First-principles data

- gas-phase dissociative ionization e⁻ + Ir(chd) → Ir + chd⁺ + 2 e⁻, chd: 1,3-cyclohexadiene: ωB97M-V//ωB97X-D3(BJ) (remark: not checked against measurements; unsure, as CCSD(T) disagrees; includes a large, rough spin-orbit shift) thermodynamic energy threshold E_thr at 0 K 10.01 eV
- amorphous In-Ga-Zn oxide (In:Ga:Zn = 2:2:1), In atom (bonded to 6 O at 2.16 to 2.34 Å), defect-free, quenched sample 5: LAK on r2SCAN geometries (remark: such values missed their lab check, which had only other elements; a learned potential made the glass) C_Q (e²qQ/h) of ¹¹⁵In 134 MHz